* tetragonal ordered ZnS0.8Te0.2 (I-4), (100) facet, 13.0 Å thick: HISS ionization energy 6.62 eV
* WSTe, neutral missing tungsten atom (12-fold site) in a sheet, supercell size: 36 atoms: MS0 ionization energy 4.91 eV
* monoclinic Ca2N2S (C2/c), (010) facet, 3.9 Å thick: PBEsol ionization energy 3.09 eV
* orthorhombic SnCdTlKTe4 (I222), (010) facet, 8.4 Å thick: r2SCAN ionization energy 5.77 eV